{"formula": "hexagonal zirconium monosulfide", "sg": "No. 194", "case": "(10-10) surface plane, 5.8-Å-thick slab", "xc": "DFT-LDA", "remark": "doubtful", "electronic DOS in a window of about ±0.2 eV centered on the Fermi energy [states/eV per atom]": 0.480}
{"formula": "hexagonal PdAu", "sg": "No. 187", "case": "(11-20) surface plane, 8.4-Å-thick slab", "xc": "optB88-vdW", "electronic DOS in a window of about ±0.2 eV centered on the Fermi energy [states/eV per atom]": 0.919}